Compound & Case & Theory & Remark & ¹⁷O C_Q [MHz] & Asymmetry parameter η of the electric field gradient tensor \\
\hline
low-density amorphous InGaZnO4 (5.53 g/cm³) & O atom (neighbours Ga at 1.81 Å (which has 5 O), Zn at 2.00 Å (5 O), In at 2.06 Å (6 O), Zn at 2.45 Å (5 O); 2.5 Å from the defect) at interstitial H (charge -1; as H on metal; nearest metals Zn at 1.7 Å, Ga at 1.8 Å, Zn at 2.2 Å, Ga at 2.9 Å and Ga at 3.1 Å) & HSE06 on r2SCAN geometries & such values missed their lab check; a learned potential made the glass; usually not the lowest form at this charge; the sign means little, as η is near 1 & -4.05 & 0.88 \\